DFT results

1. low-density amorphous structure of InGaZnO4 at 4.75 grams per cubic centimetre, In atom (neighbours O at 2.04, 2.06, 2.07 and 2.09 Å; nearest metal In at 3.04 Å; 2.32 Å from the defect) at an O vacancy (charge +1; the missing O was bonded to 2 In and 1 Ga; nearest metals Ga at 1.8 Å, In at 2.3 Å, In at 2.6 Å, Zn at 2.7 Å and Ga at 3.1 Å): LAK on r²SCAN geometries (remark: not checked against measurements; a learned potential made the glass; the isotropic part lacks core polarization; this form is never the stable one in HSE06) isotropic ¹¹⁵In HFCC 177 MHz, weakest principal hyperfine coupling to the indium-115 nucleus 163 MHz, A_mid(¹¹⁵In) (hyperfine principal value of intermediate magnitude) 168 MHz, largest-magnitude eigenvalue of the In-115 hyperfine matrix 200 MHz
2. OH-terminated amorphous SiO2 (4.1 OH nm⁻²), tetrakis(tert-butoxo)hafnium adsorbed on a full inhibitor layer of bis(dimethylamino)dimethylsilane (bound by SiMe2(NMe2)2 + H* → SiC4H12N* + C2H7N; 2.1 per nm²), less one molecule per cell,, 1.45 nm² cell, gas at 10 Pa: transition-state theory on rev-vdW-DF2//r²SCAN+rVV10 (remark: not checked against measurements; crowded by its periodic images; one patch of a glass that a learned potential made; the reference layer relaxed to a lower form; the slab has a lower form; with estimated vibrations) log10(equilibrium coverage) of the molecularly adsorbed species at 250 °C, as a fraction of sites and with reactions neglected -9.2
3. free-standing (101) slab of polar orthorhombic (Pca21) HfO2 with 8 cation layers, polar axis c, with 3 H2O taken up on each face per 36 Å² cell: r²SCAN+rVV10 (remark: not checked against measurements; it may have no barrier to the lower form; sensitive to the arrangement of H; only metastable) electron potential energy in vacuum outside the positive polar surface minus that outside the negative one -3.10 eV, IE shift vs. bare film (from bulk Ev, avg. of both faces) -0.81 eV